Simulation summary

DFT-HSE06 gives TiGe2O6 (#5) (remark: doubtful: it includes the strain energy of another functional's geometry) a formation energy referenced to the P3221 phases of GeO2 and TiO2 of -3.980 meV per atom.